Simulation summary

## monoclinic indium gallium zinc oxide [P2/m], technetium atom occupying a gallium lattice site, Ga and Zn ordered in rows, charge +1, spin 3/2, about Cs symmetry, nucleus: Tc with 5 O at 1.89 to 2.09 Å, part of the defect and with the most spin
r2SCAN on HSE06 geometries results
remark: not checked against measurements
e²qQ/h of ⁹⁹Tc: -50.1 MHz

## zincite (zinc(II) oxide), technetium atom occupying a zinc lattice site, charge +3, spin 1, about C3v symmetry, nucleus: Tc with 5 O at 1.83 to 2.11 Å, part of the defect and with the most spin
PBEsol on HSE06 geometries results
remark: not checked against measurements
e²qQ/h of ⁹⁹Tc: 41.5 MHz